Simulation summary

Within B3LYP-D4/C-PCM, the transition state in the aqueous cleavage of the Sn-O bond of Sn(OH)3-OZn(OH)(H2O)2 (a cluster model of an oxide of In, Ga, Zn or Sn, such as IGZO or ITO) by acid hydrolysis with H3O⁺ (3 further explicit waters, etchant at 1 mol/L, hydrolysis; at this point: Sn-O breaks and H transfer) is found to have a Sn-O distance (bond to the leaving group) of 2.457 Å and a magnitude of the imaginary frequency of 1082 cm-1. Within r2SCAN+rVV10, an orthorhombic (Pca2_1) Hf$_{0.5}$Zr$_{0.5}$O$_{2}$(001) ferroelectric capacitor with Ti-terminated TiB$_{2}$(0001) electrodes at zero bias (8 cation planes thick, ordered alloy, AlB2-type TiB2 strained to fit the film, abrupt single-domain model, polarization counted from cubic fluorite, polarized from bottom to top, with one O moved from the film's outermost layer into the electrode at the bottom interface, one per 79 Å², neutral cell, planes counted from the interface that the polarization points away from) (remark: not checked against measurements) is found to have a defect-induced band shift relative to the Fermi level in cation plane 7 of 0.01 eV and a defect-induced band shift relative to the Fermi level in cation plane 8 of 0.01 eV. The removal of one surface atom as SnBr4(g) on hydroxylated rutile SnO$_{2}$(110) with 4.7 terminal and 4.7 bridging OH per nm², 7.0 OH per nm² of which were then replaced by Br (periodic surface cell, 1.29 nm² in area) was studied in r2SCAN+rVV10 (remark: not checked against measurements; an upper bound; sensitive to the slab's thickness), where its removal energy (at the easiest site found, with any ligands taken from the surface) equals 5.31 eV. grain boundary diffusion of C in bcc Ta along the Σ3(111)[1$\bar{1}$0] symmetric tilt boundary was studied in DFT (r2SCAN) (remark: this method missed its lab check), where its activation energy including any defect formation (along [1-10]) equals 2.33 eV, its activation energy including any defect formation (along [11-2]) equals 2.33 eV, its activation energy in the easiest direction minus the bulk's equals 0.75 eV and its activation energy in the easiest direction minus the bulk's, plus the segregation energy equals -0.06 eV. Within HSE06 (partly with r2SCAN force constants) + T-matrix and Boltzmann transport, $\mathrm{Ni_{i}}$ in 4H-SiC (polytype 4H, +1 charge state, 1 unpaired electron, without free-carrier scattering, averaged over all directions) (remark: the same calculation in r2SCAN missed its lab check on dopants that give free carriers; the defect's scattering is probably a little low; leaves out scattering by the defect's spin or reorientation; rough, as it's largely extrapolated to long waves; rough, as its electronic state depends on the k-points) is found to have a lattice thermal conductivity at 300 K (1e21 defects/cm³) of 67.7 W/(m K). Sn on Te's site in ZnTe (space group F-43m) (charge -2, no free-carrier scattering, 1e20 defects/cm³) was studied in r2SCAN + T-matrix and Boltzmann transport (remark: this method missed its lab check on dopants that give free carriers; the defect's scattering is probably a little low; the change in the bonds probably reaches beyond the atoms calculated), where its lattice thermal conductivity at 300 K (free paths limited by boundaries to 20 nm) equals 2.44 W/(m K), its lattice thermal conductivity at 300 K (free paths limited by boundaries to 100 nm) equals 4.97 W/(m K) and its lattice thermal conductivity at 300 K (free paths limited by boundaries to 1000 nm) equals 9.75 W/(m K). Within binary-encounter-Bethe (BEB) theory on G0W0 levels//ωB97X-D3(BJ), gaseous Co(acac)(CO) (name: (acetylacetonato)(carbonyl)cobalt) (remark: not checked against measurements) is found to have a peak total electron-impact ionization cross section of 23.0 Å² and an electron energy at the peak of the ionization cross section of 88 eV. Within r2SCAN+rVV10//rev-vdW-DF2, the reaction Al(acac)Cl2* → Al(acac)Cl* + Cl* on Al/Cu-terminated θ-CuAl2(101) (acac: acetylacetonate) (remark: the same calculation in rev-vdW-DF2 missed its lab check; no saddle, as the path falls straight to the products; the top lies below the separated reactants or products) is found to have an energy of the proposed path's top above the adsorbed reactant of -0.07 eV and an energy of the proposed path's top relative to the gas-phase reactant of -1.30 eV. Within DFT (r2SCAN), a nearest-neighbor $\mathrm{N_{C}}$–$\mathrm{Si_{C}}$ pair in cubic C (space group Fd$\bar{3}$m, #227) (charge -1, Cs symmetry, local vibrational mode: the 2nd highest of 2) is found to have a harmonic wavenumber of 1383 cm-1, a harmonic wavenumber (¹⁵N in place of ¹⁴N at the defect's N) of 1368 cm-1 and a harmonic wavenumber (³⁰Si in place of ²⁸Si at the defect's Si) of 1381 cm-1. Within ωB97M-V/SMD//B3LYP-D4, the third transition state in the aqueous cleavage of the Si-Si bond of SiF3-SiH3 (a cluster model of silicon) by F⁻ with NH4⁺ (3 further explicit waters, etchant at 1 mol/L, its parts already together, associative path; at this point: Si-Si breaks) is found to have a Si-Si Wiberg bond order (bond to the leaving group) of 0.06, an intrinsic atomic orbital charge on the central Si of 2.06 e and an intrinsic atomic orbital charge on the leaving Si of -0.27 e. AlCpI adsorbed on Al-terminated NiAl(100) was studied in rev-vdW-DF2 (remark: this method missed its lab check; an adsorbate's ring lies on the surface, and has nearly left its metal; some starts fell apart, so it may be short-lived), where its formation energy (against Al(s), CH4(g), HI(g) and H2(g)) equals 2.18 eV. $\mathrm{Ir_{Zn}}$ in B4 ZnO (charge 0, spin 3/2, about C3v symmetry, nucleus: O with 3 Zn at 1.96 to 1.97 Å and 1 Ir at 2.15 Å, 2.15 Å from the atom with the most spin, mean of 3 alike) was studied in DD-PBE0 on HSE06 geometries, where its isotropic ¹⁷O hyperfine coupling a equals -21.8 MHz, its axial ¹⁷O hyperfine coupling b (A∥ = a + 2b) equals -3.69 MHz, its quadrupole coupling eQVzz/h of ¹⁷O equals -1.38 MHz and its net spin on the atom (in its Voronoi cell) equals 0.149 electrons. Within DFT (r2SCAN), a Zn atom (bonded to 4 O; 2.59 Å from the defect) at interstitial H (charge -1; as a hydroxyl; nearest metals Ga at 2.5 Å, Ga at 2.6 Å, Zn at 2.6 Å, Zn at 2.9 Å and Zn at 3.4 Å) in a-GaZnO (Ga:Zn = 1:1) (remark: such values missed their lab check; a learned potential made the glass; metals trap two of the electrons; includes a lasting rearrangement of the glass; the sign means little, as η is near 1) is found to have a quadrupole coupling C_Q of ⁶⁷Zn of -25.7 MHz and a field-gradient asymmetry η of 0.91. Within r2SCAN on HSE06 geometries, $\mathrm{Ta_{Ti}}$ in rutile (TiO$_{2}$) (charge 0, spin 1/2, about C2v symmetry, nucleus: Ti with 6 O at 1.93 to 2.00 Å, 3.56 Å from the atom with the most spin, mean of 2 alike) (remark: not checked against measurements; the defect's images may have set the spin's place) is found to have a quadrupole coupling eQVzz/h of ⁴⁷Ti of -13.5 MHz. a single adatom of Mo on Al(111) with one quarter of its top-layer sites taken by Ge was studied in r2SCAN+rVV10 (remark: functionals disagree on its spin; the added element's arrangement is assumed), where its distance to the nearest Al atom (at the easiest hop's saddle) equals 2.44 Å, its height above the clean surface's outermost atom (at the easiest hop's saddle) equals 1.56 Å and its magnitude of its Hirshfeld spin moment (at the easiest hop's saddle) equals 2.34 μB. Within r2SCAN+rVV10, Al/Cu(111) (single adatom, 3% biaxial compression) is found to have a distance to the nearest Cu atom (at its lowest site) of 2.41 Å, a height above the clean surface's outermost atom (at its lowest site) of 1.92 Å, a Bader charge (at its lowest site) of 0.90 e, a magnitude of its Hirshfeld spin moment (at its lowest site) of 0.00 μB and an energy in the hcp hollow less that in the fcc hollow of 0.030 eV.